rhombohedral MgSn3Se4 (space group R-3m) by r2SCAN+rVV10 => zz component of the Mg electric-field-gradient tensor in its principal axis system 0.33 ×10²¹ V/m², electric field gradient asymmetry η at the magnesium nucleus 0.00, Mg NQCC (absolute value) 1.60 MHz, position of the highest-frequency peak in the magnesium NQR spectrum 0.480 MHz
tetragonal WMo2 (space group I4/mmm) by r²SCAN => zz component of the W electric-field-gradient tensor in its principal axis system -2.32 ×10²¹ V/m², electric field gradient asymmetry η at the tungsten nucleus 0.00, zz component of the Mo electric-field-gradient tensor in its principal axis system 0.51 ×10²¹ V/m², electric field gradient asymmetry η at the molybdenum nucleus 0.00, Mo NQCC (absolute value) 0.269 MHz, position of the highest-frequency peak in the molybdenum NQR spectrum 0.081 MHz
trigonal Mg3InGa8 (space group P3m1) by r²SCAN => zz component of the In electric-field-gradient tensor in its principal axis system -8.25 ×10²¹ V/m², electric field gradient asymmetry η at the indium nucleus 0.00, In NQCC (absolute value) 154 MHz, position of the highest-frequency peak in the indium NQR spectrum 25.7 MHz
monoclinic BaHfGeO5 (space group C2/c) by r²SCAN => zz component of the Ba electric-field-gradient tensor in its principal axis system 18.0 ×10²¹ V/m², electric field gradient asymmetry η at the barium nucleus 0.63, Ba NQCC (absolute value) 103 MHz, position of the highest-frequency peak in the barium NQR spectrum 54.7 MHz, zz component of the Hf electric-field-gradient tensor in its principal axis system -43.2 ×10²¹ V/m², electric field gradient asymmetry η at the hafnium nucleus 0.49
trigonal Pu2AsO2 (space group P-3m1) by r²SCAN => zz component of the As electric-field-gradient tensor in its principal axis system -2.04 ×10²¹ V/m², electric field gradient asymmetry η at the arsenic nucleus 0.39, As NQCC (absolute value) 15.3 MHz, position of the highest-frequency peak in the arsenic NQR spectrum 7.87 MHz, zz component of the O electric-field-gradient tensor in its principal axis system -1.40 ×10²¹ V/m², electric field gradient asymmetry η at the oxygen nucleus 0.37
monoclinic LiPbLaSe3 (space group P21/m) by r2SCAN+rVV10 => zz component of the La electric-field-gradient tensor in its principal axis system 5.27 ×10²¹ V/m², electric field gradient asymmetry η at the lanthanum nucleus 0.87, La NQCC (absolute value) 26.2 MHz, position of the highest-frequency peak in the lanthanum NQR spectrum 5.16 MHz
BaMgBe2(BO3)2F2 (space group P-3c1) by r²SCAN => zz component of the B electric-field-gradient tensor in its principal axis system 2.71 ×10²¹ V/m², electric field gradient asymmetry η at the boron nucleus 0.00, B NQCC (absolute value) 2.66 MHz, position of the highest-frequency peak in the boron NQR spectrum 1.33 MHz, zz component of the O electric-field-gradient tensor in its principal axis system 6.16 ×10²¹ V/m², electric field gradient asymmetry η at the oxygen nucleus 0.79
La2YAs2 (space group P4/mbm) by r2SCAN+rVV10 => zz component of the La electric-field-gradient tensor in its principal axis system -8.44 ×10²¹ V/m², electric field gradient asymmetry η at the lanthanum nucleus 0.46, La NQCC (absolute value) 42.0 MHz, position of the highest-frequency peak in the lanthanum NQR spectrum 8.82 MHz, zz component of the Y electric-field-gradient tensor in its principal axis system -0.89 ×10²¹ V/m², electric field gradient asymmetry η at the yttrium nucleus 0.00